{"formula": "Na4MnCl6F", "sg": "I-4m2", "xc": "r²SCAN+U+rVV10", "magnetic moment [μB per atom]": 0.00}
{"formula": "PaS2", "sg": "P-62m", "xc": "r²SCAN", "magnetic moment [μB per atom]": 0.00}
{"formula": "Ca2La", "sg": "Cm, No. 8", "xc": "r²SCAN", "magnetic moment [μB per atom]": 0.00}
{"formula": "TlMnUS3", "sg": "Cmcm, No. 63", "xc": "r²SCAN", "magnetic moment [μB per atom]": 0.00}
{"formula": "Rb2USi3O9", "sg": "P63/m, No. 176", "xc": "r²SCAN+U", "magnetic moment [μB per atom]": 0.00}
{"formula": "CoNiCu2", "sg": "R3m", "xc": "r²SCAN", "magnetic moment [μB per atom]": 0.62}
{"formula": "Pa2C2S", "sg": "C2/c, No. 15", "xc": "r²SCAN", "magnetic moment [μB per atom]": 0.00}
{"formula": "Zr2Co3Ni", "sg": "R-3m, No. 166", "xc": "r²SCAN", "magnetic moment [μB per atom]": 0.55}
{"formula": "ZrMnPt6", "sg": "P4/mmm", "xc": "r²SCAN", "magnetic moment [μB per atom]": 0.62}
{"formula": "Cr3Ga", "sg": "P4/mmm, No. 123", "xc": "r²SCAN", "magnetic moment [μB per atom]": 0.75}
{"formula": "Ti5Ga6", "sg": "Immm", "xc": "r²SCAN", "magnetic moment [μB per atom]": 0.00}
{"formula": "RuAs", "sg": "Pnma, No. 62", "xc": "r²SCAN", "magnetic moment [μB per atom]": 0.00}
{"formula": "ZrVGa", "sg": "Pnma, No. 62", "xc": "r²SCAN", "magnetic moment [μB per atom]": 0.00}
{"formula": "Zr2TiSi2", "sg": "P4/mbm, No. 127", "xc": "r²SCAN", "magnetic moment [μB per atom]": 0.00}
{"formula": "rutile NiF2", "sg": "P42/mnm", "xc": "r²SCAN+U", "magnetic moment [μB per atom]": 0.00}
{"formula": "PdAuF6", "sg": "P21/c, No. 14", "xc": "r²SCAN", "magnetic moment [μB per atom]": 0.00}